Computed values

A surface O atom (bonded to 2 Hf, and to Al of the adsorbate; 0.1 Å above the adsorbate-free surface's top heavy atom; O-Hf 2.03 to 2.19 Å, O-adsorbate Al 1.83 Å) beside reacted AlEt3 (split into C4H10Al (on Hf and O) and C2H5 (on Hf)) on pristine (001) facet of m-HfO2 (adsorbed at a surface density of 0.95 × 10¹⁴ per cm²) was studied in PBEsol ΔSCF on r²SCAN+rVV10 geometries (remark: its lab check passed, but had no case like this; the surface is metastable, as it has a lower form; other products may be lower), where its O 1s binding energy (referenced to the vacuum level of the adsorbate-free surface, calibrated to one measured line) equals 536.06 eV and its oxygen 1s core-electron binding energy shift (ΔCEBE) from the same level in the substrate equals -0.13 eV.
A surface O atom (bonded to Si, and to Cr of the adsorbate; 0.4 Å below the adsorbate-free surface's top heavy atom) beside the adsorbed product of the step O-H* + CrO2Cl2 → O-CrO2Cl* + HCl on (101) surface of α-cristobalite SiO2 with a single-silanol density of 4.9 nm⁻² (adsorbed at a surface density of 0.61 × 10¹⁴ per cm²) was studied in HSE06 ΔSCF on r²SCAN+rVV10 geometries (remark: its lab check passed, but had no case like this; the product may have lower forms; less sure, as electrons probably drifted into a level that the hole pulls down), where its O 1s binding energy (referenced to the vacuum level of the adsorbate-free surface, calibrated to one measured line) equals 538.21 eV and its oxygen 1s core-electron binding energy shift (ΔCEBE) from the same level in the substrate equals 0.26 eV.
A surface O atom (bonded to H and 3 La; 0.5 Å above the adsorbate-free surface's top heavy atom) beside reacted HF (split into F (on La) and H (on O)) on bare h-La2O3(0001) (adsorbed at a surface density of 0.83 × 10¹⁴ per cm²) was studied in HSE06 ΔSCF on r²SCAN+rVV10 geometries (remark: its lab check passed, but had no case like this; other products may be lower; a little less sure, as it converged slowly), where its O 1s binding energy (referenced to the vacuum level of the adsorbate-free surface, calibrated to one measured line) equals 535.88 eV.
Within PBEsol ΔSCF on r²SCAN+rVV10 geometries, an O atom (bonded to C, and to Zr of the surface) of intact adsorbed butanal on hydroxylated monoclinic ZrO2(-111), with 4.5 bridging OH per nm² (coverage 0.75 per nm²) (remark: its lab check passed, but had no case like this; a bond of the surface opens) is found to have an O 1s binding energy (referenced to the vacuum level of the adsorbate-free surface, calibrated to one measured line) of 535.50 eV and an oxygen 1s core-electron binding energy shift (ΔCEBE) from the same level in the substrate of 0.67 eV.
Within PBEsol ΔSCF on r²SCAN+rVV10 geometries, an O atom (in ClMoO2; bonded to Mo, and to Ti of the surface) of reacted MoO2Cl2 (split into ClMoO2 (on O and Ti) and Cl (on Ti)) on bare rutile TiO2(110) (coverage 0.87 per nm²) (remark: its lab check passed, but had no case like this; other products may be lower) is found to have an O 1s binding energy (referenced to the vacuum level of the adsorbate-free surface, calibrated to one measured line) of 536.95 eV and an oxygen 1s core-electron binding energy shift (ΔCEBE) from the same level in the substrate of 0.84 eV.
A surface O atom (bonded to H, and to Mo of the adsorbate; donating an H bond to O; 0.9 Å above the adsorbate-free surface's top heavy atom) beside reacted MoCl5 (turned into Cl5HMoO (with OH from the slab, with no bond to the surface)) on α-Al2O3 (0001) (hydroxylated, bridging OH: 15.3 nm⁻²) (adsorbed at a surface density of 0.73 × 10¹⁴ per cm²) was studied in r²SCAN ΔSCF on r²SCAN+rVV10 geometries (remark: its lab check passed, but had no case like this; other products may be lower), where its O 1s binding energy (referenced to the vacuum level of the adsorbate-free surface, calibrated to one measured line) equals 535.48 eV, its oxygen 1s core-electron binding energy shift (ΔCEBE) from the same level in the substrate equals 1.24 eV, its initial-state component of the O 1s binding energy shift with respect to the substrate line equals 2.19 eV and its screening component of the substrate-referenced oxygen 1s binding-energy shift equals -0.95 eV.
Within HSE06 ΔSCF on r²SCAN+rVV10 geometries, a surface O atom (bonded to 3 Ga, and to Al of the adsorbate; 0.1 Å above the adsorbate-free surface's top heavy atom) beside reacted AlMe2(OiPr) (split into C4H10AlO (on Ga and O) and CH3 (on Ga)) on adsorbate-free β-Ga2O3(010) (adsorbed at a surface density of 0.73 × 10¹⁴ per cm²) (remark: its lab check passed, but had no case like this; the surface is metastable, as it has a lower form; other products may be lower) is found to have an O 1s binding energy (referenced to the vacuum level of the adsorbate-free surface, calibrated to one measured line) of 536.35 eV and an oxygen 1s core-electron binding energy shift (ΔCEBE) from the same level in the substrate of 0.06 eV.
Within HSE06 ΔSCF on r²SCAN+rVV10 geometries, a surface O atom (bonded to 2 Ta, and to Ta of the adsorbate; 1.8 Å below the adsorbate-free surface's top heavy atom) beside the adsorbed product of the step O-H* + Ta(NMe2)5 → O-Ta(NMe2)4* + HNMe2 on a-Ta2O5 with OH coverage of 4.7 nm⁻² (adsorbed at a surface density of 0.79 × 10¹⁴ per cm²) (remark: its lab check passed, but had no case like this; one small patch, and a learned potential made the glass; the surface is metastable, as it has a lower form; the product may have lower forms) is found to have an O 1s binding energy (referenced to the vacuum level of the adsorbate-free surface, calibrated to one measured line) of 535.32 eV and an oxygen 1s core-electron binding energy shift (ΔCEBE) from the same level in the substrate of 0.00 eV.